Calculated properties

Formula	Symmetry	Method	Result
hexagonal CaLuS2	P63/mmc, hexagonal	PET-OMAD-S (machine-learned potential)	shear modulus (VRH average) 34.80 GPa; modulus of elasticity (Hill average) 89.61 GPa; stiffness matrix element C11 104.5 GPa; stiffness matrix element C12 51.09 GPa; stiffness matrix element C13 50.64 GPa; stiffness matrix element C33 119.6 GPa
In3AlN3P	P3m1	DFT-HSE06	density of electronic states g(E) within roughly 0.2 eV on either side of the Fermi level 0.066 states/eV per atom